Calculated properties

r2SCAN run on Ga2Al4O9 [P-3c1, no. 165] finished: computed Kane energy at the minimum direct band gap = 2.77 eV
Boltzmann equation in r2SCAN+rVV10 run on CdAlSbTe [R3m] finished: relative coherence contribution to the lattice thermal conductivity at 300 K (BTE, r2SCAN) = 0.47 %, κ_lat anisotropy (most conductive over least conductive direction) at T = 300 K in r2SCAN with a dispersion correction = 1.4, minimum over directions of the lattice thermal conductivity (LTC) at 300 K using r²SCAN with a dispersion correction = 6.47 W/(m·K), mean relative phonon linewidth at 300 K (dispersion-corrected r2SCAN) = 1.0 %, Tr(κL)/3 at 300 K from DFT (r2SCAN) and the Boltzmann transport equation = 8.18 W/(m·K)
r2SCAN run on Th2Tl [I4/mcm, no. 140], (312) facet finished: WF = 3.41 eV
r2SCAN run on LiMgPtGe [F-43m, no. 216] finished: average volume per atom = 14.8 A^3/atom